First-principles data

| formula | symmetry | case | theory | E$_{form}$ [eV] |
|---|---|---|---|---|
| CuHg$_{2}$GaS$_{4}$ | Pmn2$_{1}$, orthorhombic | neutral vacant Cu site, μ_Cu at the Cu-rich limit | DFT (r2SCAN) | 0.80 |
| Y$_{2}$TiN$_{3}$ | P$\bar{3}$m1, trigonal | neutral vacant N site, μ_N at the N-rich limit | DFT (r2SCAN) | 3.47 |
| Ti$_{3}$VN$_{2}$ | Cmcm, orthorhombic | neutral vacant N site, μ_N at the N-rich limit | DFT (r2SCAN) | 3.99 |
| ZrTi$_{2}$O | Cmmm, orthorhombic | neutral vacant O site, μ_O at the O-rich limit | DFT (r2SCAN) | 6.40 |
| BaVN2 | Cmce | neutral N vacancy, N-rich | DFT (r2SCAN) | 3.55 |
| Bi$_{2}$GeS$_{4}$ | R$\bar{3}$m, rhombohedral | neutral vacant Ge site, μ_Ge at the Ge-rich limit | r²SCAN+rVV10 | 1.02 |
| Mg$_{2}$Zr$_{5}$O$_{12}$ | P$\bar{1}$, triclinic | neutral vacant O site, μ_O at the O-rich limit | DFT (r2SCAN) | 6.48 |
| Cd$_{3}$BeTe$_{4}$ | P$\bar{4}$3m, cubic | neutral vacant Cd site, μ_Cd at the Cd-rich limit | r²SCAN+rVV10 | 2.73 |
| LaPtAl$_{4}$ | Cmcm, orthorhombic | neutral vacant Al site, μ_Al at the Al-rich limit | DFT (r2SCAN) | 1.20 |
| FeIn(BO$_{3}$)$_{2}$ | R$\bar{3}$, rhombohedral | neutral vacant O site, μ_O at the O-rich limit | DFT (r2SCAN) | 4.92 |
| NiAs-type ScTe | P63/mmc | neutral Sc vacancy, Sc-rich | r²SCAN+rVV10 | 0.47 |
| Ca$_{2}$Pt$_{3}$Sn$_{5}$ | Pnma, orthorhombic | neutral vacant Ca site, μ_Ca at the Ca-rich limit | DFT (r2SCAN) | 2.23 |